Computed values

Q: What does PBEsol+DMFT give for V substituting for La in LaNiO3 (R-3c) (1 in 8)?
A: The maximum dynamically screened moment of a d shell in the paramagnetic state is 0.929 μ_B and the instantaneous d-shell moment (maximum over sites) is 1.486 μ_B.

Task: estimate the PBEsol+DMFT result for VSnPtS6 (Cm).
Answer: maximum dynamically screened moment of a d shell in the paramagnetic state 1.170 μ_B and instantaneous d-shell moment (maximum over sites) 1.969 μ_B

Q: What does PBEsol+DMFT give for a vanadium substitutional on In in roquesite (InCuS2) (1 out of 8)?
A: The maximum dynamically screened moment of a d shell in the paramagnetic state is 2.113 μ_B and the instantaneous d-shell moment (maximum over sites) is 2.419 μ_B.

Q: What does PBEsol+DMFT give for CrW3 (1 1 0) (Fm-3m) (4.4 Å thick)?
A: The maximum dynamically screened moment of a d shell in the paramagnetic state is 0.287 μ_B, the instantaneous d-shell moment (maximum over sites) is 2.008 μ_B and the quasi-particle mass in units of the bare band mass is 1.095.

Q: What does PBEsol+DMFT give for a Ti substitutional on Sb (6-fold site) in Sb4Te3 (R-3m) (1 out of 16)?
A: The maximum dynamically screened moment of a d shell in the paramagnetic state is 1.895 μ_B and the instantaneous d-shell moment (maximum over sites) is 2.297 μ_B.

Task: estimate the PBEsol+DMFT result for Al2Rh2FeMnTi2 (P-4m2).
Answer: maximum dynamically screened moment of a d shell in the paramagnetic state 1.176 μ_B and instantaneous d-shell moment (maximum over sites) 2.135 μ_B

Task: estimate the PBEsol+DMFT result for a Cr substitutional on Al in B20 AlPd (1 out of 16).
Answer: maximum dynamically screened moment of a d shell in the paramagnetic state 4.164 μ_B and instantaneous d-shell moment (maximum over sites) 4.278 μ_B

Q: What does PBEsol+DMFT give for NiY2As2 (P6_3/mmc)?
A: The maximum dynamically screened moment of a d shell in the paramagnetic state is 0.029 μ_B, the instantaneous d-shell moment (maximum over sites) is 0.958 μ_B and the quasi-particle mass in units of the bare band mass is 1.104.

Q: What does PBEsol+DMFT give for Ir2FeMg (1 1 0) (Fm-3m) (8.5 Å thick)?
A: The maximum dynamically screened moment of a d shell in the paramagnetic state is 2.631 μ_B and the instantaneous d-shell moment (maximum over sites) is 2.849 μ_B.

Task: estimate the PBEsol+DMFT result for a Cl substitutional on Te in NbCu3S2Te2 (Cmm2) (1 out of 8).
Answer: maximum dynamically screened moment of a d shell in the paramagnetic state 0.834 μ_B and instantaneous d-shell moment (maximum over sites) 1.774 μ_B

Task: estimate the PBEsol+DMFT result for Pd3V (0001) (P6_3/mmc) (8.8 Å thick).
Answer: maximum dynamically screened moment of a d shell in the paramagnetic state 2.222 μ_B and instantaneous d-shell moment (maximum over sites) 2.743 μ_B

Task: estimate the PBEsol+DMFT result for a Re substitutional on Ni in B2 AlNi (1 out of 16).
Answer: maximum dynamically screened moment of a d shell in the paramagnetic state 0.057 μ_B and instantaneous d-shell moment (maximum over sites) 0.940 μ_B

Q: What does PBEsol+DMFT give for β-MoGe2 (1 0 0) (6.6 Å thick)?
A: The maximum dynamically screened moment of a d shell in the paramagnetic state is 0.345 μ_B, the instantaneous d-shell moment (maximum over sites) is 1.844 μ_B and the quasi-particle mass in units of the bare band mass is 1.166.

Task: estimate the PBEsol+DMFT result for Rb2NaNiF6 (Fm-3m).
Answer: maximum dynamically screened moment of a d shell in the paramagnetic state 2.815 μ_B and instantaneous d-shell moment (maximum over sites) 2.844 μ_B

Task: estimate the PBEsol+DMFT result for the (001) surface of Ir2CoGe4 (C2/m) (11.1 Å film).
Answer: maximum dynamically screened moment of a d shell in the paramagnetic state 0.094 μ_B, instantaneous d-shell moment (maximum over sites) 1.347 μ_B and quasi-particle mass in units of the bare band mass 1.066

Task: estimate the PBEsol+DMFT result for Ti12Cu3Ni (I4/mmm).
Answer: maximum dynamically screened moment of a d shell in the paramagnetic state 0.184 μ_B, instantaneous d-shell moment (maximum over sites) 1.683 μ_B and quasi-particle mass in units of the bare band mass 1.209